reaction Ru(EtCp)(dmpd)* + O* → Ru(cyclo[C(CH2CH2)CHCHCHCH])(dmpd)* + OH* on Ru(10-11), dmpd: 2,4-dimethylpentadienyl; rev-vdW-DF2 (remark: this method missed its lab check); activation energy relative to the separately adsorbed reactants 1.50 eV
surface step MoO(OH)I2* + H* → MoOI2* + H2O* on the (321) face of molybdenum; optB88-vdW//rev-vdW-DF2 (remark: the same calculation in rev-vdW-DF2 missed its lab check; a bond is so stretched that an adsorbate may be little more than its pieces; the path may rise further; the barrier may be far too high, as the path may not begin at the reactant's lowest pose; only an estimate, as no saddle converged); activation energy relative to the separately adsorbed reactants 2.02 eV